DFT results

At the LAK ΔSCF on r2SCAN geometries level, an In atom (with a share of the trapped electrons; neighbours O at 2.08, 2.10 and 2.23 Å; nearest metal Zn at 2.66 Å; 1.57 Å from the defect) at an O vacancy holding one H (charge -1; as H on metal; the missing O was bonded to 1 In and 3 Zn; nearest metals In at 1.6 Å, In at 1.8 Å, Zn at 2.0 Å, Zn at 3.6 Å and In at 3.9 Å) in melt-quenched amorphous InGaZnO4 (quench rate 270 K/ps) (remark: not checked against measurements; a learned potential made the glass; metals trap two of the electrons, and in HSE06 such forms are almost never as stable as charge +1; includes a lasting rearrangement of the glass; without the cell's charged background, about 0.2 eV higher per unit of positive charge) shows a core-level In 3d binding-energy shift (relative to its element's mean in the defect-free film) of 0.41 eV.